HSE06 predicts that a Si dangling bond (backed by three O) with added CH3 near the interface of SiO2 on Si0.75Ge0.25(110) strained to Si (4.3 Å from interface 2 on the amorphous SiO₂ side) (remark: one site in one model; the site was built around H, so may be tight; a lower structure may be missing; not checked against measurements) has a binding energy (positive if bound) relative to a free CH₃ radical, charge 0 before and after of 3.94 eV, an Eb(CH₃) relative to the isolated CH₃ radical, Eb > 0 if bound, EF = EV of Si₀.₇₅Ge₀.₂₅ of 3.37 eV, an energy released on binding a free CH₃ radical, Fermi level at the middle of the Si₀.₇₅Ge₀.₂₅ band gap of 3.81 eV and a binding energy (positive if bound) relative to a free CH₃ radical, Fermi level at the CBM of Si₀.₇₅Ge₀.₂₅ of 3.94 eV.